Simulation summary

Calculations on BiAsTe (space group C2/m, #12) (under 1 GPa pressure) with r2SCAN+D3(BJ) yield a cell length a of 5.983 Å, a lattice parameter b of 5.891 Å, a unit-cell edge length c of 10.43 Å, a theoretical density of 7.434 g cm⁻³, an average nearest-neighbor distance ⟨d_NN⟩ of 2.730 Å and an average distance from the Te site to its 4 nearest neighbors of 3.077 Å.
With r2SCAN, we obtain for Cs4PI (space group R-3m, #166) a cell length a of 6.276 Å, a unit-cell edge length c of 30.06 Å, a theoretical density of 3.350 g cm⁻³ and an average nearest-neighbor distance ⟨d_NN⟩ of 3.579 Å.